{"formula": "orthorhombic Hg2BeTe3(110) surface", "sg": "No. 36", "case": "outermost layer Te, subsurface HgBeTe", "xc": "r²SCAN+rVV10", "half the trace of the surface stress tensor (tensile positive) [N/m]": 0.2}
{"formula": "tetragonal BaMn2Sn2(001) surface", "sg": "No. 139", "case": "outermost layer half a layer of Ba, subsurface Sn", "xc": "DFT-r2SCAN", "half the trace of the surface stress tensor (tensile positive) [N/m]": 0.2}
{"formula": "triclinic SrZr(PO4)2(010) surface", "sg": "No. 2", "case": "outermost layer Sr, subsurface O", "xc": "DFT-r2SCAN", "half the trace of the surface stress tensor (tensile positive) [N/m]": -0.4}
{"formula": "orthorhombic BaTiOF4(010) surface", "sg": "No. 57", "case": "outermost layer 3 F, subsurface Ba", "xc": "DFT-r2SCAN", "half the trace of the surface stress tensor (tensile positive) [N/m]": 0.8}
{"formula": "orthorhombic MnRhSi(100) surface", "sg": "No. 62", "case": "outermost layer Mn, subsurface Rh", "xc": "DFT-r2SCAN", "half the trace of the surface stress tensor (tensile positive) [N/m]": -0.1}
{"formula": "FeCoP", "sg": "Pnma", "case": "(100) surface, ending in Fe over Co", "xc": "DFT-r2SCAN", "half the trace of the surface stress tensor (tensile positive) [N/m]": -1.8}
{"formula": "Mg2Si", "sg": "Pnma", "case": "(001) surface, ending in Mg over Si", "xc": "DFT-r2SCAN", "half the trace of the surface stress tensor (tensile positive) [N/m]": -0.1}
{"formula": "tetragonal Cu2ZnGeTe4(001) surface", "sg": "No. 121", "case": "outermost layer half a layer of Cu, subsurface 2 Te", "xc": "r²SCAN+rVV10", "half the trace of the surface stress tensor (tensile positive) [N/m]": 0.1}
{"formula": "tetragonal Pt5GaP(100) surface", "sg": "No. 123", "case": "outermost layer half a layer of Pt2Ga, subsurface Pt3P", "xc": "DFT-r2SCAN", "half the trace of the surface stress tensor (tensile positive) [N/m]": 1.2}
{"formula": "monoclinic Zr5Mo(100) surface", "sg": "No. 12", "case": "outermost layer Zr, subsurface Zr and ZrMo", "xc": "DFT-r2SCAN", "half the trace of the surface stress tensor (tensile positive) [N/m]": 2.0}
{"formula": "orthorhombic ZrIr(021) surface", "sg": "No. 63", "case": "outermost layer ZrIr, subsurface Zr", "xc": "DFT-r2SCAN", "half the trace of the surface stress tensor (tensile positive) [N/m]": 0.9}
{"formula": "CrSi2-type HfSn2(0001) surface", "case": "outermost layer HfSn2, subsurface HfSn2", "xc": "DFT-r2SCAN", "half the trace of the surface stress tensor (tensile positive) [N/m]": 1.9}
{"formula": "tetragonal DyCr4Al8(110) surface", "sg": "No. 139", "case": "outermost layer half a layer of Cr, subsurface 2 Al", "xc": "DFT-r2SCAN", "half the trace of the surface stress tensor (tensile positive) [N/m]": 1.3}
{"formula": "rhombohedral TlErS2(10-14) surface", "sg": "No. 166", "case": "outermost layer S, subsurface TlEr", "xc": "r²SCAN+rVV10", "remark": "4f levels left out", "half the trace of the surface stress tensor (tensile positive) [N/m]": 0.5}
{"formula": "Hf3AlN", "sg": "Cmcm", "case": "(010) surface, ending in half a plane of Al over 2 Hf", "xc": "DFT-r2SCAN", "half the trace of the surface stress tensor (tensile positive) [N/m]": 1.9}
{"formula": "monoclinic SnSiS3(010) surface", "sg": "No. 14", "case": "outermost layer Sn, subsurface S and S", "xc": "r²SCAN+rVV10", "half the trace of the surface stress tensor (tensile positive) [N/m]": 0.2}
{"formula": "rhombohedral Hf2PtAl3(01-12) surface", "sg": "No. 166", "case": "outermost layer half a layer of Al, subsurface Hf", "xc": "DFT-r2SCAN", "half the trace of the surface stress tensor (tensile positive) [N/m]": 2.4}
{"formula": "Hf3Al4C6", "sg": "R-3m", "case": "(10-17) surface, ending in Al over C and C", "xc": "DFT-r2SCAN", "half the trace of the surface stress tensor (tensile positive) [N/m]": 1.3}
{"formula": "orthorhombic NbRhPt4(110) surface", "sg": "No. 65", "case": "outermost layer half a layer of Rh, subsurface Pt", "xc": "DFT-r2SCAN", "half the trace of the surface stress tensor (tensile positive) [N/m]": 2.7}
{"formula": "trigonal NiRh3Ga2(10-10) surface", "sg": "No. 164", "case": "outermost layer RhGa, subsurface NiRh", "xc": "DFT-r2SCAN", "half the trace of the surface stress tensor (tensile positive) [N/m]": 2.6}
{"formula": "Sr2Cr3As2O2", "sg": "I4/mmm", "case": "(118) surface, ending in half a plane of Cr over Sr", "xc": "DFT-r2SCAN", "half the trace of the surface stress tensor (tensile positive) [N/m]": 0.0}
{"formula": "orthorhombic KTlBr4(010) surface", "sg": "No. 52", "case": "outermost layer half a layer of K, subsurface Br", "xc": "r²SCAN+rVV10", "half the trace of the surface stress tensor (tensile positive) [N/m]": -0.1}
{"formula": "tetragonal Sr2Au3Ga4Si(112) surface", "sg": "No. 115", "case": "outermost layer AuGa, subsurface Sr2AuGa2Si", "xc": "DFT-r2SCAN", "half the trace of the surface stress tensor (tensile positive) [N/m]": 1.2}
{"formula": "cubic Zr4Ir2N(100) surface", "sg": "No. 227", "case": "outermost layer half a layer of Zr, subsurface Zr", "xc": "DFT-r2SCAN", "half the trace of the surface stress tensor (tensile positive) [N/m]": 2.4}